Computed values

ωB97M-V//r2SCAN+rVV10 gives the reaction O-H* + MoO2(acac)2 → O-MoO2(acac)* + Hacac (MoO2(acac)2 = bis(acetylacetonato)dioxomolybdenum) at a full inhibitor layer of bis(dimethylamino)dimethylsilane (bound by SiMe2(NMe2)2 + H* → SiC4H12N* + C2H7N; 1.8 per nm²) on amorphous Al2O3 surface with an OH density of 7.2 nm⁻² (1.11 nm² cell) (remark: not checked against measurements; a higher saddle may lie on the way; an unconfirmed saddle; crowded by its periodic images; one patch of a glass that a learned potential made; the slab has a lower form) an activation energy Ea referenced to the adsorbed state of 0.79 eV.
transition-state theory on rev-vdW-DF2//r2SCAN+rVV10 gives the reaction C2F3O* + H2 → C2HF3O + H* at a full inhibitor layer of CF3COOH (bound by CF3COOH → C2OF3* + O* + ½ H2; 3.9 per nm²) on bare Mo(110) surface (1.54 nm² cell, gas at 10 Pa) (remark: r2SCAN+rVV10 missed its lab check on layers' densities and losses) an Arrhenius activation energy of the gaseous product's desorption step, 250 °C of 1.65 eV and a log10 of the first-order rate constant for desorption of the gaseous product in s⁻¹ at 250 °C of 3.1.
rev-vdW-DF2//r2SCAN+rVV10 gives tricarbonyl(trimethylenemethane)ruthenium adsorbed on a full inhibitor layer of butanethiol (bound by BuSH + OH* → C4H9S* + H2O; 4.1 per nm²), less one molecule per cell, on a-MoO3 surface (4.1 OH nm⁻²) representing the native oxide of molybdenum (1.46 nm² cell) (remark: not checked against measurements; one patch of a glass that a learned potential made) a non-dissociative adsorption energy (negative if bound) of -0.70 eV.
transition-state theory on HSE06-D3(BJ)//r2SCAN+rVV10 gives the reaction [C4H9S]* + MoO2Cl2 → Cl* + [C4H9S]MoO2Cl at a full inhibitor layer of butanethiol (bound by BuSH + F* → C4H9S* + HF; 4.2 per nm²) on amorphous HfO2 slab terminated by 6.7 F per nm² (1.19 nm² cell, gas at 10 Pa) (remark: not checked against measurements; an unconfirmed saddle; one patch of a glass that a learned potential made; the slab has a lower form; with estimated vibrations) an Arrhenius Ea of the reaction from the adsorbed state at 400 °C of 0.31 eV, a log10 k_fwd (k_fwd in s⁻¹, adsorbed reactant) at 400 °C of 10.9, a log10 of the backward rate constant (s⁻¹) at 400 °C of 12.1 and a log10 of the reactive sticking probability at 400 °C of -2.0.
r2SCAN+rVV10 gives the reaction MoH2(C5H5)* + H2 → MoH3* + CpH on amorphous Si3N4 with 4.3 NH2 and 4.3 NH per nm², carrying the product of N-H* + MoCp2H2 → N-MoH2(C5H5)* + CpH (1.16 nm² cell) (remark: not checked against measurements; its edge-sharing tetrahedra may be unusually reactive; one patch of a glass that a learned potential made; the slab has a lower form) a reaction energy to the adsorbed products, relative to the separated reactants of 0.37 eV, an overall reaction energy, separated reactants to separated products of 2.75 eV, a net reaction energy with reactants and products at infinite separation and the surface annealed of 2.17 eV and an energy required to desorb the gaseous product of 2.38 eV.
r2SCAN+rVV10 predicts that the reaction [C4H9S]* + SiH3(NSi2H6) → NSi2H6* + [C4H9S]SiH3 at a full inhibitor layer of butanethiol (bound by BuSH → C4H9S* + ½ H2; 6.1 per nm²), less one molecule per cell, on bare Cu(111) surface (1.48 nm² cell) (remark: not checked against measurements; other bonds change too) has an overall reaction energy, separated reactants to separated products of 1.86 eV.
r2SCAN+rVV10 predicts that the reaction C4H10O3P* + H2O → BuPO3H2 + OH* at a full inhibitor layer of butylphosphonic acid (bound by BuPO3H2 → PC4H10O3* + ½ H2; 4.8 per nm²) on bare Pt(111) surface (1.67 nm² cell) has a dTS(H–C) of the bond formed in the reaction of 1.35 Å, an O–H separation at the saddle point for the bond that breaks of 1.50 Å, a C–Pt separation at the saddle point for the bond that breaks of 2.26 Å, a lower limit on the imaginary-mode wavenumber at the TS of 998 cm-1 and a zero-point energy of the transition state less that of the separated reactants of -0.06 eV.
rev-vdW-DF2//r2SCAN+rVV10 predicts that the reaction HfI4 → HfI3* + I* at a full inhibitor layer of bis(dimethylamino)dimethylsilane (bound by SiMe2(NMe2)2 → SiC6H17N2* + ½ H2; 1.9 per nm²), less one molecule per cell, on bare Ru(0001) surface (1.57 nm² cell) (remark: not checked against measurements) has a reaction energy to the adsorbed products, relative to the separated reactants of -3.93 eV.
transition-state theory on rev-vdW-DF2//r2SCAN+rVV10 predicts that the reaction O-[C3H9Si]* + Si(NCO)4 → O-Si(NCO)3* + [C3H9Si]NCO at a full inhibitor layer of (dimethylamino)trimethylsilane (bound by SiMe3(NMe2) + H* → SiC3H9* + C2H7N; 2.8 per nm²) on amorphous SiO2 with 4.1 OH per nm² (1.45 nm² cell, gas at 10 Pa) (remark: not checked against measurements; an unconfirmed saddle; one patch of a glass that a learned potential made; the slab has a lower form; with estimated vibrations) has an Arrhenius Ea of the reaction from the adsorbed state at 250 °C of 2.37 eV, a log10 k_fwd (k_fwd in s⁻¹, adsorbed reactant) at 250 °C of -12.8, a log10 of the backward rate constant (s⁻¹) at 250 °C of -10.6 and a log10 of the reactive sticking probability at 250 °C of -25.9.
transition-state theory on optB88-vdW//r2SCAN+rVV10 gives (1,3-cyclohexadiene)(p-cymene)ruthenium adsorbed on a full inhibitor layer of aniline (bound by aniline → C6H6N* + ½ H2; 4.5 per nm²), less one molecule per cell, on clean (100)-oriented TiN surface (1.78 nm² cell) (remark: not checked against measurements; its electronic state is in doubt; with estimated vibrations) a molecular desorption activation energy from the local Arrhenius slope at 250 °C of 1.06 eV, a log10 of the rate coefficient for molecular desorption in s⁻¹ at 150 °C of 6.3, a log10 of the rate coefficient for molecular desorption in s⁻¹ at 250 °C of 8.7 and a log10 of the rate coefficient for molecular desorption in s⁻¹ at 350 °C of 10.3.
transition-state theory on optB88-vdW//r2SCAN+rVV10 predicts that HfCl4 adsorbed on a full inhibitor layer of benzenethiol (bound by PhSH → C6H5S* + ½ H2; 2.0 per nm²), less one molecule per cell, on bare W(110) surface (1.48 nm² cell, gas at 10 Pa) (remark: not checked against measurements; with estimated vibrations) has a log₁₀ of the equilibrium fractional surface coverage of the undissociated molecule at 250 °C, reactions excluded of 0.0.
transition-state theory on rev-vdW-DF2//r2SCAN+rVV10 predicts that the reaction Ru(tmm)(CO)3 → Ru(tmm)(CO)2* + CO* (Ru(tmm)(CO)3 = tricarbonyl(trimethylenemethane)ruthenium) at a full inhibitor layer of aniline (bound by aniline → C6H6N* + H*; 2.7 per nm²), less one molecule per cell, on bare (010) surface plane of NiSi (Pnma indexing, shortest cell edge along b) (1.13 nm² cell, gas at 10 Pa) (remark: not checked against measurements; from a constrained structure, not a true saddle; the slab has a lower form; the top may be a constrained point on the way into the layer; with estimated vibrations) has a log10 k_fwd (k_fwd in s⁻¹, adsorbed reactant) at 250 °C of 2.9, a log10 of the backward rate constant (s⁻¹) at 250 °C of 0.8 and a log10(forward TOF / s⁻¹) at 250 °C, without the back reaction of -4.1.
transition-state theory on optB88-vdW//r2SCAN+rVV10 predicts that the reaction SnCl4 → SnCl3* + Cl* on H-passivated Si(100)-2×1 with each dimer atom bonded to one H (1.18 nm² cell, gas at 10 Pa) (remark: r2SCAN+rVV10 missed its lab check on sticking probabilities; an approximate top, which may be no true saddle; with estimated vibrations) has a log10 k_fwd (k_fwd in s⁻¹, adsorbed reactant) at 250 °C of 2.0.
HSE06-D3(BJ)//r2SCAN+rVV10 predicts that the reaction Ru(dmpd)* + H2 → RuH* + Hdmpd on Cu2O(100) with 5.6 bridging OH per nm² (a model of copper's native oxide), carrying the product of O-H* + Ru(dmpd)2 → O-Ru(dmpd)* + Hdmpd (1.43 nm² cell) (remark: not checked against measurements; the precursor's own reaction is doubtful; the reference surface relaxed to a lower form) has a reaction energy to the adsorbed products, relative to the separated reactants of -0.17 eV, an overall reaction energy, separated reactants to separated products of 2.27 eV, a net reaction energy with reactants and products at infinite separation and the surface annealed of 2.14 eV and an energy required to desorb the gaseous product of 2.43 eV.
HSE06-D3(BJ)//r2SCAN+rVV10 gives RuO4 adsorbed on rutile SnO2(110) bearing 4.7 on-top (terminal) OH and 4.7 bridging OH per square nanometre (1.29 nm² cell) (remark: not checked against measurements; sensitive to the slab's thickness) a non-dissociative adsorption energy (negative if bound) of -0.52 eV.
transition-state theory on optB88-vdW//r2SCAN+rVV10 predicts that the reaction Ru(tmm)(CO)3 → RuC7H6O3* (in which the surface's O-H bond parts; Ru(tmm)(CO)3 = tricarbonyl(trimethylenemethane)ruthenium) at a full inhibitor layer of aniline (bound by aniline + OH* → C6H6N* + H2O; 3.3 per nm²), less one molecule per cell, on hydroxylated h-La2O3(0001) with 10.0 OH nm⁻² (1.20 nm² cell, gas at 10 Pa) (remark: not checked against measurements; other bonds change too; the slab has a lower form; the surface has many forms, and lower ones may exist; with estimated vibrations) has a log10 of the backward rate constant (s⁻¹) at 250 °C of 6.3.
transition-state theory on rev-vdW-DF2//r2SCAN+rVV10 predicts that the reaction C4H12NOSi* + H2 → C4H13NOSi + H* at a full inhibitor layer of bis(dimethylamino)dimethylsilane (bound by SiMe2(NMe2)2 + H* → SiC4H12N* + C2H7N; 1.9 per nm²) on disordered RuO2 layer on Ru(0001), with 3.8 OH per nm² (a model of ruthenium's native oxide) (1.57 nm² cell, gas at 10 Pa) (remark: r2SCAN+rVV10 missed its lab check on layers' densities and losses; its electronic state is in doubt; one patch of a glass that a learned potential made; the reference surface relaxed to a lower form; the surface rearranged as it relaxed) has an Arrhenius Ea of the reaction from the adsorbed state at 250 °C of 0.28 eV, a log10 k_fwd (k_fwd in s⁻¹, adsorbed reactant) at 250 °C of 9.0, a log10 of the backward rate constant (s⁻¹) at 250 °C of 6.9, an Arrhenius activation energy of the gaseous product's desorption step, 250 °C of 1.21 eV, a log10 of the first-order rate constant for desorption of the gaseous product in s⁻¹ at 250 °C of 7.6 and a log10 of the reactive sticking probability at 250 °C of -4.5.
transition-state theory on rev-vdW-DF2//r2SCAN+rVV10 predicts that HfCl4 adsorbed on a full inhibitor layer of butanethiol (bound by BuSH → C4H9S* + ½ H2; 5.7 per nm²), less one molecule per cell, on bare Ir(111) surface (1.59 nm² cell, gas at 10 Pa) (remark: not checked against measurements; with estimated vibrations) has a log₁₀ of the equilibrium fractional surface coverage of the undissociated molecule at 250 °C, reactions excluded of -7.6.